We ran DFT (r2SCAN) on the ZrSi/Ge(001) interface and found that its energy per unit interface area is 0.85 J/m2. When the Ta₅Si₃/Si(111) interface, with interfacial Ga is calculated with DFT (r2SCAN), the energy per unit interface area is 1.29 J/m2. We ran DFT (r2SCAN) on the YS/O-terminated diamond(110) interface and found that its energy per unit interface area is -5.51 J/m2. We ran DFT (r2SCAN) on ScP on β-Ga2O3(001) and found that its energy per unit interface area is -2.60 J/m2.